First-principles data

According to r2SCAN, Pd3Pt3Sn2 intermetallic (Pmmm) has a mean Bader basin volume V_Bader of Pd of 15.4 Å³, a mean Bader basin volume V_Bader of Pt of 18.0 Å³ and a mean Bader basin volume V_Bader of Sn of 14.4 Å³. According to r2SCAN, Nb5W2 intermetallic (I4/mmm) has a mean Bader basin volume V_Bader of Nb of 16.9 Å³ and a mean Bader basin volume V_Bader of W of 18.2 Å³. At the r2SCAN level, Ti2Ni2Ag intermetallic (P4/mbm) shows a mean Bader basin volume V_Bader of Ti of 10.1 Å³, a mean Bader basin volume V_Bader of Ni of 15.7 Å³ and a mean Bader basin volume V_Bader of Ag of 19.0 Å³. At the r2SCAN level, Ti4CoPd3 (P4/mmm) shows a mean Bader basin volume V_Bader of Ti of 10.6 Å³, a mean Bader basin volume V_Bader of Co of 16.4 Å³ and a mean Bader basin volume V_Bader of Pd of 20.3 Å³. At the r2SCAN level, La2Cu5Au5 intermetallic (Pmmm) shows a mean Bader basin volume V_Bader of La of 21.6 Å³, a mean Bader basin volume V_Bader of Cu of 14.4 Å³ and a mean Bader basin volume V_Bader of Au of 21.1 Å³. According to r2SCAN+rVV10, C22H30MgO10 (P-1) has a mean Bader basin volume V_Bader of Mg of 4.6 Å³, a mean Bader basin volume V_Bader of H of 6.0 Å³, a mean Bader basin volume V_Bader of C of 8.2 Å³ and a mean Bader basin volume V_Bader of O of 17.3 Å³. According to r2SCAN, Na2GeOS2 (Cmc21) has a mean Bader basin volume V_Bader of Na of 9.7 Å³, a mean Bader basin volume V_Bader of Ge of 10.9 Å³, a mean Bader basin volume V_Bader of O of 16.9 Å³ and a mean Bader basin volume V_Bader of S of 38.8 Å³. According to r2SCAN, WIr5Ga4 intermetallic (P4/mmm) has a mean Bader basin volume V_Bader of W of 13.2 Å³, a mean Bader basin volume V_Bader of Ir of 17.6 Å³ and a mean Bader basin volume V_Bader of Ga of 9.8 Å³. At the r2SCAN level, PtAgAu2 intermetallic (Cmmm) shows a mean Bader basin volume V_Bader of Pt of 17.5 Å³, a mean Bader basin volume V_Bader of Ag of 14.8 Å³ and a mean Bader basin volume V_Bader of Au of 17.4 Å³. At the r2SCAN+U level, copper zinc palladium oxide (CuZnPdO4) (Imma) shows a mean Bader basin volume V_Bader of Cu of 9.0 Å³, a mean Bader basin volume V_Bader of Zn of 10.8 Å³, a mean Bader basin volume V_Bader of Pd of 10.7 Å³ and a mean Bader basin volume V_Bader of O of 11.4 Å³. At the r2SCAN level, niobium gallium carbide (Nb10Ga6C) (P-31m) shows a mean Bader basin volume V_Bader of Nb of 15.6 Å³, a mean Bader basin volume V_Bader of Ga of 17.6 Å³ and a mean Bader basin volume V_Bader of C of 11.9 Å³. According to r2SCAN, rubidium cadmium fluoride (Rb6CdF8) (Fm-3m) has a mean Bader basin volume V_Bader of Rb of 25.9 Å³, a mean Bader basin volume V_Bader of Cd of 14.8 Å³ and a mean Bader basin volume V_Bader of F of 17.4 Å³.